DFT results

- Fe$_{2}$InGa$_{3}$Se$_{8}$ (space group No. 5), ferromagnetic (001) planes stacked antiferromagnetically: PBEsol volume 24.2 Å³ per atom